Sr2CuO3 (space group Immm), +1.2% equibiaxial strain in (001) / LAK / density of states within about 0.2 eV of the Fermi level 0.114 states/eV per atom
LaPt4Ag (space group F-43m) / SCAN / density of states within about 0.2 eV of the Fermi level 0.727 states/eV per atom
AgLaCoAl2 (space group P4/mmm) / DFT-PBEsol / density of states within about 0.2 eV of the Fermi level 0.588 states/eV per atom / shear modulus (Hill average) 36.64 GPa / Young's modulus (Hill average) 96.80 GPa / elastic constant C11 225.6 GPa / elastic constant C12 26.86 GPa / elastic constant C13 24.09 GPa
LaZnSn2 (space group P4/nmm) / optB88-vdW+U / density of states within about 0.2 eV of the Fermi level 0.458 states/eV per atom
Ti2Ru3Ni (space group R-3m) / DFT (LDA) / density of states within about 0.2 eV of the Fermi level 1.163 states/eV per atom
TaMoRu3Ir3 (space group P-6m2) / DFT-r2SCAN / density of states within about 0.2 eV of the Fermi level 0.695 states/eV per atom
orthorhombic RuB2, +1.5% [001]/[100] shear strain / DFT-PBEsol / density of states within about 0.2 eV of the Fermi level 0.213 states/eV per atom / energy relative to the unstrained cell 0.604 meV/atom / shear stress 1.488 GPa
D023 Pd3In, +2% equibiaxial strain in (100) / MS2 (remark: doubtful: the average over energy may be far from the value at the Fermi level itself, and can even change the other way) / density of states within about 0.2 eV of the Fermi level 0.489 states/eV per atom
CrSnO2 (space group P63/mmc), +1.5% equibiaxial strain in (11-20) / TASK / density of states within about 0.2 eV of the Fermi level 0.095 states/eV per atom / spin polarisation near the Fermi level 7.02 % / largest spin moment on one atom 3.154 μB
A15 Mo3Ir, [111] axis strained uniaxially by +2% / HSE12 / density of states within about 0.2 eV of the Fermi level 0.715 states/eV per atom / energy relative to the unstrained cell 4.806 meV/atom / uniaxial stress, positive in tension 4.705 GPa
MgYAg2Si2 (space group P-3m1) / DFT-HSE06 / density of states within about 0.2 eV of the Fermi level 0.276 states/eV per atom
Ti3Nb3Ir2 (space group Pmm2) / DFT-PBEsol / density of states within about 0.2 eV of the Fermi level 0.844 states/eV per atom / shear modulus (Hill average) 83.35 GPa / Young's modulus (Hill average) 221.2 GPa / Poisson's ratio (Hill average) 0.327 / longitudinal speed of sound in a polycrystal 5.552 km/s / transverse speed of sound in a polycrystal 2.817 km/s
TaAlCo4 (space group F-43m) / r²SCAN+rVV10 / density of states within about 0.2 eV of the Fermi level 1.173 states/eV per atom
CrB-type YGe, under biaxial strain of +1.6% in the (001) plane, other dimensions fixed / DFT-r2SCAN / density of states within about 0.2 eV of the Fermi level 0.455 states/eV per atom / mean Fermi velocity 4.988 10⁵ m/s / energy relative to the unstrained cell 7.390 meV/atom / mean in-plane stress, positive in tension 3.116 GPa
Zr2CuZn6 (space group P6/mmm), on the lattice of Zr2AgZn6 / SCAN / density of states within about 0.2 eV of the Fermi level 0.579 states/eV per atom
Sc2AlP (space group Cmcm) / LAK / density of states within about 0.2 eV of the Fermi level 0.347 states/eV per atom
La2AuAg3 (space group Pmm2), at 3 gigapascals / vdW-DF-cx / density of states within about 0.2 eV of the Fermi level 0.908 states/eV per atom
HfV3Al2C2 (space group P3m1) / rev-vdW-DF2 / density of states within about 0.2 eV of the Fermi level 0.528 states/eV per atom
AuB3 (space group P-6m2) / DFT-HSE06 / density of states within about 0.2 eV of the Fermi level 0.041 states/eV per atom
TiVMoRu (space group F-43m) / DFT (LDA) / density of states within about 0.2 eV of the Fermi level 0.719 states/eV per atom / mean Fermi velocity 4.343 10⁵ m/s
HfV3CN3 (space group Amm2), same cell size and shape as HfNb3CN3 / DFT-HSE06 / density of states within about 0.2 eV of the Fermi level 0.237 states/eV per atom
HfAuAl (space group P63/mmc) / DFT (LDA) / density of states within about 0.2 eV of the Fermi level 0.756 states/eV per atom
RhNi3 (space group I4/mmm) / DFT-HSE06 (remark: doubtful: the cell isn't fully relaxed) / density of states within about 0.2 eV of the Fermi level 0.613 states/eV per atom / spin polarisation near the Fermi level -60.14 % / elastic constant C11 40.23 GPa / elastic constant C12 245.8 GPa / elastic constant C13 177.2 GPa / elastic constant C33 182.8 GPa
Au2In2SnSb (space group R3m) / rev-vdW-DF2 / density of states within about 0.2 eV of the Fermi level 0.371 states/eV per atom